According to MACE-MPA-0 (machine-learned potential), Mn₃Co₂IrSi₆ (C2/m, No. 12) has a S-wave velocity of the polycrystalline material of 3.165 km s⁻¹ and a Debye temperature derived from elastic moduli of 477.8 K.
According to HSE12s, Pt₂Pd₃Cu (P4/mmm, No. 123) has an electronic density of states near the Fermi level (within about 0.2 eV) of 0.872 states/eV per atom.